Simulation summary

Q: What does r²SCAN with HSE06 band edges give for Er3Si5 on 6H-SiC(0001) (remark: this method failed its lab check; 4f levels left out)?
A: The n-SBH is 1.43 eV and the p-SBH is 1.48 eV.

Task: estimate the r²SCAN+rVV10 result for B2 SmRh (110)/rock-salt NiO (100) (remark: this method failed a lab check: work of separation).
Answer: separation work 2.16 J m⁻²

Task: estimate the HSE06 with spin–orbit coupling result for the interface of ZnS with Zn0.5625Mg0.4375S (substrate: ZnS(001)).
Answer: conduction band step from ZnS to Zn0.5625Mg0.4375S 0.064 eV, valence band step from Zn0.5625Mg0.4375S to ZnS 0.345 eV, calculated energy gap of ZnS 3.388 eV and calculated energy gap of Zn0.5625Mg0.4375S 3.797 eV

Q: What does dielectric-dependent PBE0 give for the amorphous TiO2/WSe2 monolayer interface (remark: a learned potential made the glass; this method failed its lab check)?
A: The calculated Eg of the dielectric is 4.660 eV.

When Au on ZrO2 is measured, the Schottky barrier for electrons is 3.5 eV (ALD film on (100) Si, internal photoemission).
Q: What does r²SCAN+rVV10 with HSE06 band edges give for Au (111) bonded to ZrO2 (101) (tetragonal zirconia type)?
A: The n-SBH is 2.36 eV.

Q: What does DFT-r2SCAN give for Hf4CuSi4 on 3C-SiC(110)?
A: The specific interfacial energy is 1.60 J m⁻².

Task: estimate the r²SCAN+rVV10 with HSE06 band edges result for B1 HoS (100) on a hexagonal WSe2 (0001) substrate (remark: this method failed a lab check: a barrier's change between two metals on one substrate; 4f levels left out).
Answer: n-SBH 0.37 eV and p-SBH 1.04 eV

Task: estimate the r²SCAN with HSE06 band edges result for the NiB/SiGe (110) interface (remark: this method failed its lab check).
Answer: n-SBH 0.77 eV and p-SBH 0.27 eV

Q: What does r²SCAN+rVV10 give for R-3m LiPb(11-20) on Imma Zn2SnO4(010) [spinel (110)]?
A: The shortest distance across the interface is 1.79 Å and the interface dipole potential is -0.44 eV.

Q: What does r²SCAN+rVV10 give for face-centered cubic Au (111)/orthorhombic MgB4 (100) (remark: this method failed a lab check: work of separation)?
A: The separation work is 1.63 J m⁻².

Q: What does dielectric-dependent PBE0 give for the amorphous SiO2/WSe2 monolayer interface (remark: a learned potential made the glass; this method failed its lab check)?
A: The calculated Eg of the dielectric is 9.830 eV.

Q: What does r²SCAN+rVV10 give for Rh(111) on Si3N4(10−10) (β-silicon nitride structure)?
A: The interface distance d_int is 1.87 Å.

Q: What does r²SCAN+rVV10 with HSE06 band edges give for tetragonal Sr3SiO5 (101)/orthorhombic Ag2GeS3 (100)?
A: The valence band step from Ag2GeS3 to Sr3SiO5 is -0.60 eV and the conduction band step from Ag2GeS3 to Sr3SiO5 is 3.40 eV.

Q: What does r²SCAN+rVV10 with HSE06 band edges give for fcc Ni (111) on an orthorhombic RuP2 (010) substrate (remark: this method failed a lab check: a barrier's change between two metals on one substrate)?
A: The n-SBH is 0.04 eV and the p-SBH is 1.01 eV.

Task: estimate the r²SCAN+rVV10 result for orthorhombic P2O5 (100)/trigonal Te (10-10).
Answer: separation work 0.13 J m⁻², shortest distance across the interface 3.09 Å and interface dipole potential -0.02 eV

Task: estimate the r²SCAN+rVV10 result for Fddd TiGe2(111) on Pm-3m UO3(110).
Answer: shortest distance across the interface 1.90 Å and interface dipole potential -0.99 eV